First-principles data

Q: What does MACE-MPA-0 (machine-learned potential) give for V9Te7Se [P1, triclinic]?
A: The formation energy per atom is -0.35 eV per atom.

Task: estimate the MACE-MPA-0 (machine-learned potential) result for MnCo3 [R-3m].
Answer: formation energy per atom 0.01 eV per atom

Task: estimate the PBEsol result for ZrTiC [C2/m].
Answer: formation energy per atom -0.67 eV per atom

Task: estimate the r²SCAN+rVV10 result for ordered Hg0.5Zn0.5S0.5Se0.5 [P2221, orthorhombic].
Answer: formation energy per atom -0.56 eV per atom

Task: estimate the vdW-DF-cx result for In2AuPd8 [C2/m, monoclinic] (remark: doubtful: it includes the strain energy of another functional's geometry).
Answer: formation energy per atom -0.30 eV per atom

Q: What does PBEsol give for AlCu3Ca2 [P63/mmc, hexagonal]?
A: The formation energy per atom is -0.18 eV per atom.

Q: What does r²SCAN+SOC give for SnPd [Pnma, orthorhombic] (remark: doubtful: it includes the strain energy of another functional's geometry)?
A: The formation energy per atom is -0.50 eV per atom.

Task: estimate the r2SCAN result for a freestanding sheet of Ni2VTe3 [P21/m, monoclinic] (1 layer thick) (remark: doubtful: it includes the strain energy of another functional's geometry).
Answer: formation energy per atom -0.32 eV per atom

Task: estimate the PET-OMAD-S (machine-learned potential) result for TaAlB [Cmcm].
Answer: formation energy per atom -0.57 eV per atom

Task: estimate the PBEsol result for AgCuO2 [I4122, tetragonal].
Answer: formation energy per atom -0.36 eV per atom

Task: estimate the r2SCAN result for ordered GeS0.2Se0.6Te0.2 [R3m, rhombohedral].
Answer: formation energy per atom -0.13 eV per atom

Q: What does r²SCAN+rVV10 give for Bi2MnMgS4Br2 [C2/m, monoclinic] (remark: not the ground state; doubtful: it includes the strain energy of another functional's geometry)?
A: The formation energy per atom is -1.09 eV per atom.

Task: estimate the optPBE-vdW result for CaScSe2 [P4/mmm] (remark: doubtful: it includes the strain energy of another functional's geometry).
Answer: formation energy per atom -1.81 eV per atom

Q: What does GAM give for Bi2Au3K2Fr [R-3m, rhombohedral]?
A: The formation energy per atom is -0.31 eV per atom.

Task: estimate the PET-OMat-S (machine-learned potential) result for SnNbTeS2Se [Cm, monoclinic] (remark: doubtful: it includes the strain energy of another functional's geometry).
Answer: formation energy per atom -0.49 eV per atom

Q: What does PET-OMat-S (machine-learned potential) give for PtSnS2Te2 [Imm2, orthorhombic]?
A: The formation energy per atom is -0.27 eV per atom.

Q: What does PBEsol give for TaTi [P4/nmm, tetragonal]?
A: The formation energy per atom is 0.07 eV per atom.

Task: estimate the r2SCAN result for SrLa2 [P-3m1].
Answer: formation energy per atom 0.09 eV per atom

Task: estimate the HSE06 result for Ca4GeSe5 [I4, tetragonal].
Answer: formation energy per atom -1.79 eV per atom

Q: What does r2SCAN give for TaZr5Ge4 [P4/m, tetragonal]?
A: The formation energy per atom is -0.84 eV per atom.

Q: What does LDA give for Ir2Rh7 [P-31m] (remark: doubtful: it includes the strain energy of another functional's geometry)?
A: The formation energy per atom is 0.00 eV per atom.

Task: estimate the PET-MAD-S 1.6 (machine-learned potential) result for NH4At [P-43m, cubic].
Answer: formation energy per atom -0.52 eV per atom

Task: estimate the PET-OMAD-S (machine-learned potential) result for Pd8HgLiSr4Sb6 [I-42m, tetragonal].
Answer: formation energy per atom -0.77 eV per atom

Task: estimate the MACE-MPA-0 (machine-learned potential) result for Sc8AsP3Sb4 [I4/mmm].
Answer: formation energy per atom -1.08 eV per atom

Q: What does optB88-vdW give for Ca4GeTeSe4 [I4/m] (remark: doubtful: it includes the strain energy of another functional's geometry)?
A: The formation energy per atom is -1.79 eV per atom.

Task: estimate the MACE-MPA-0 (machine-learned potential) result for Ag4Ac4O4SeS3 [I4mm, tetragonal].
Answer: formation energy per atom -2.06 eV per atom

Task: estimate the r2SCAN result for Bi4Pd8AgY3 [I4/mmm, tetragonal].
Answer: formation energy per atom -0.52 eV per atom

Task: estimate the MACE-MPA-0 (machine-learned potential) result for Mo5Ta2 [R-3m, rhombohedral].
Answer: formation energy per atom -0.14 eV per atom

Task: estimate the PBEsol result for Mg4Hg2SSe5 [Cm, monoclinic].
Answer: formation energy per atom -0.87 eV per atom

Q: What does GAM give for SnZnCs2Te4 [I-42m, tetragonal]?
A: The formation energy per atom is -0.57 eV per atom.

Task: estimate the PBEsol result for Co4Cu [R-3m].
Answer: formation energy per atom 0.06 eV per atom

Task: estimate the r2SCAN result for Al2Ga4N3P3 [R3, rhombohedral].
Answer: formation energy per atom -0.53 eV per atom